Computed values

Compound, Symmetry, Case, Functional, Remark, Substitution energy E_sub [eV]
HfCuZn, "P31m, No. 157", "Pd-on-Cu substitution (next to 6 Hf and 3 Zn), 1-in-9 replacement", DFT-HSE06, -, -1.34
Fr3TeSe, "P3, No. 143", "I-on-Se substitution, 1-in-6 replacement", DFT-PBEsol, doubtful, -0.61
Ca5Ir3O12, P-62m, "C substituting for O (4-fold site), 1 in 24", SevenNet-l3i5 (machine-learned potential), -, 4.20
InGa3PAs3, "P1, No. 1", "Si-on-As substitution (next to 2 Ga and 2 In), 1-in-12 replacement", DFT-HSE06, doubtful: it includes the strain energy of another functional's geometry, 1.96